Task: estimate the r²SCAN molecular dynamics result for the recoil ejection of Hf(OH) from the surface of amorphous HfO2 with 6.7 OH per nm² (single 21.96 eV recoil event, entire Hf(OH) fragment knocked perpendicularly away from the surface, initially held by 5 Hf–O bonds with its Hf atom 3.64 Å lower than the highest atom, lateral cell area 1.19 nm², 0 K) (remark: may be off, as the trajectory didn't conserve energy well; a learned potential made the glass).
Answer: ΔPE at 102.57 fs 11.38 eV, ΔPE at 124.96 fs 12.13 eV, ΔPE at 147.2 fs 11.97 eV, ΔPE at 171.47 fs 12.52 eV, ΔPE at 198.63 fs 13.47 eV and ΔPE at 227.11 fs 13.42 eV

Task: estimate the r²SCAN molecular dynamics result for the recoil ejection of Cl from the surface of Si(111), with one Cl on each top Si atom (kick 50° from the outward normal at a random open azimuth to the Cl atom, which has 1 Cl-Si bond to the surface and is outermost, 1.15 nm² cell at 0 K, one trajectory after a recoil of 6.139 eV).
Answer: ΔPE at 16.07 fs 1.45 eV, ΔPE at 39.5 fs 3.72 eV, ΔPE at 69.51 fs 4.49 eV, ΔPE at 100.42 fs 4.69 eV, ΔPE at 128.14 fs 4.51 eV and ΔPE at 155.96 fs 4.58 eV

Q: What does r²SCAN molecular dynamics give for the recoil ejection of GeH from the surface of Si0.5Ge0.5(100) with Si–Ge dimers carrying OH on the Si and H on the Ge, the Si end alternating from side to side along the row (single 8.597 eV recoil event, entire GeH fragment knocked perpendicularly away from the surface, initially held by 3 Ge–Si bonds with its Ge atom 2.14 Å lower than the highest atom, lateral cell area 1.22 nm², 0 K)?
A: The ΔPE at 11.8 fs is 0.98 eV, the ΔPE at 23.8 fs is 2.74 eV, the ΔPE at 37.3 fs is 4.36 eV, the ΔPE at 56.15 fs is 5.29 eV, the ΔPE at 81.43 fs is 6.03 eV and the ΔPE at 112.32 fs is 6.31 eV.